Calculated properties

Crystal, Space group, Case, Functional, Remark, Result
Cu₂HfTe₃, "C2/m, no. 12", -2.4% uniaxial strain along [100], DFT-r2SCAN, -, "energy relative to the unstrained cell 3.789 meV/atom; uniaxial stress, positive in tension -1.989 GPa"
Cd₂OTe, "I4̄2d, no. 122", -1.5% biaxial strain in the (100) plane, DFT-r2SCAN, -, "energy relative to the unstrained cell 1.542 meV/atom; mean in-plane stress, positive in tension -0.671 GPa"
BaZn2As2, P-3m1, -1% biaxial strain in the (0001) plane, PET-OMAD-S (machine-learned potential), -, "energy relative to the unstrained cell 1.551 meV/atom; mean in-plane stress, positive in tension -1.089 GPa"
BaIrPtO₆, "P312, no. 149", "+1% biaxial strain in the (0001) plane, other dimensions held", DFT (LDA), doubtful, "energy relative to the unstrained cell 2.994 meV/atom; mean in-plane stress, positive in tension 3.257 GPa"
YSc₂Pd₃, "P4/mmm, no. 123", "+1.6% biaxial strain in the (001) plane, other dimensions held", PET-MAD-S 1.6 (machine-learned potential), -, "energy relative to the unstrained cell 5.904 meV/atom; mean in-plane stress, positive in tension 2.996 GPa"
Sr₂FeNbO₆ (strontium iron niobate), "C2/m, no. 12", +2.4% uniaxial strain along [010], SevenNet-0 (machine-learned potential), not the ground state, "energy relative to the unstrained cell 4.227 meV/atom; uniaxial stress, positive in tension 4.378 GPa"
HfSiO₄ (hafnium silicate), "F4̄3m, no. 216", -1.2% uniaxial strain along [110], DFT-PBEsol, -, "energy relative to the unstrained cell 0.654 meV/atom; uniaxial stress, positive in tension -0.778 GPa"
Cu₃AsS₄, "P4̄3m, no. 215", +2% uniaxial strain along [001], MACE-MPA-0 (machine-learned potential), -, "energy relative to the unstrained cell 0.841 meV/atom; uniaxial stress, positive in tension 0.737 GPa"